H2 adsorbed on methylated amorphous SiO2 (a model of SiOCH), with 2.8 Si-CH3 and 1.4 OH per nm², carrying the product of C-H* + RuO4 → C-(RuO4·H)* (1.45 nm² of surface per supercell) was studied in optB88-vdW//r2SCAN+rVV10 (remark: not checked against measurements; one patch of a glass that a learned potential made; the slab may have a lower form), where its molecular adsorption energy (negative if bound) equals -0.08 eV.